Crystal  System  Theory  Carrier drift mobility (300 K) [cm² V⁻¹ s⁻¹]  Density-of-states-weighted mobility at 300 K [cm² V⁻¹ s⁻¹]  Diffusion constant at 300 K [cm²/s]  τm(300 K) [fs]  Percentage of resistivity due to acoustic-phonon scattering, rounded to the nearest 5 percent  300 K effective mass for conductivity calculations [m₀]
NaCl-type magnesium selenide  p-type transport  PBEsol on HSE06 bands + spin-orbit coupling  27  49  0.70  14  10  0.92